With r2SCAN+rVV10, we obtain for Sr<sub>2</sub>OSe (P4/nmm) a m<sub>h</sub> (∥ ab) of 6.4 m₀ and a hole effective mass along [001] of 0.41 m₀.

With r2SCAN+rVV10, we obtain for formic acid (CH<sub>2</sub>O<sub>2</sub>) (Pna2<sub>1</sub>) a hole effective mass along [001] of 4.6 m₀, a m<sub>h</sub>* along a of 7.9 m₀ and a b-axis hole effective mass of 10 m₀.

With r2SCAN+rVV10, we obtain for BaGa<sub>2</sub>Te<sub>4</sub> (I422) a m<sub>h</sub> (∥ ab) of 0.93 m₀ and a hole effective mass along [001] of 0.37 m₀.

With DFT (r2SCAN), we obtain for CaCuO<sub>2</sub> (Cmmm) a m<sub>h</sub>* along a of 0.61 m₀ and a b-axis hole effective mass of 1.3 m₀.

Calculations on SrMgAsI (R-3m) with r2SCAN+rVV10 yield a m<sub>h</sub> (∥ ab) of 0.94 m₀ and a hole effective mass along [001] of 38 m₀.

Calculations on LaYGa2O6 (Pmc21) with DFT (r2SCAN) yield a m<sub>h</sub>* along a of 2.5 m₀, a b-axis hole effective mass of 3.9 m₀ and a hole effective mass along [001] of 3.9 m₀.

With DFT (r2SCAN), we obtain for Ba<sub>3</sub>LaAl<sub>2</sub>O<sub>8</sub> (P2/c) a hole effective mass at 7° from [10−1] of 6.2 m₀, a hole effective mass at 25° from [101] of 10 m₀ and a b-axis hole effective mass of 22 m₀.

With r2SCAN+rVV10, we obtain for Tl<sub>3</sub>Ce<sub>2</sub>YS<sub>6</sub> (C2/m) a b-axis hole effective mass of 34 m₀ and a hole effective mass at 2° from the a axis of 35 m₀.